{"formula": "YCI", "case": "two-dimensional crystal", "xc": "PBE", "electronic density of states near the Fermi level (within about 0.4 eV) [states/eV per atom]": 0.260}
{"formula": "rock-salt LuS", "sg": "Fm-3m", "xc": "WC", "electronic density of states near the Fermi level (within about 0.2 eV) [states/eV per atom]": 0.396, "average electron speed at the Fermi level [10⁵ m/s]": 9.897}
{"formula": "Hf₂Pd", "sg": "I4/mmm, No. 139", "case": "zirconium incorporated on the hafnium sublattice, 25% Zr", "xc": "r2SCAN", "remark": "doubtful", "electronic density of states near the Fermi level (within about 0.4 eV) [states/eV per atom]": 0.635}
{"formula": "Al₂Cu", "case": "thin (100)-oriented layer, about 13 Å thick", "xc": "PBEsol", "calculated Eg [eV]": 0.00}
{"formula": "Al2Se3", "sg": "Cc", "case": "neutral Al vacancy (site 2 of 2), 30-atom cell", "xc": "r2SCAN", "M_tot per cell [μB]": 0.998, "largest single-site spin moment (m_max) [μB]": 0.222}
{"formula": "W₂MoS₆O₃", "sg": "Cmmm, No. 65", "xc": "PET-OMAD-S (machine-learned potential)", "volume per atom [Å³ per atom]": 22.5}
{"formula": "In₃P₂As", "sg": "P3m1, No. 156", "xc": "LDA", "volume per atom [Å³ per atom]": 25.9}
{"formula": "ordered W₀.₅Mo₀.₅Se₀.₅Te₁.₅", "sg": "P3m1, No. 156", "case": "neutral tungsten-on-selenium antisite, 24-atom cell", "xc": "PBE", "calculated widest gap in the density of states around EF [eV]": 0.230, "calculated occupied-unoccupied gap [eV]": 0.000}